According to PET-OMat-S (machine-learned potential), SrPH (space group R3m) has a volume of 21.0 Å^3/atom.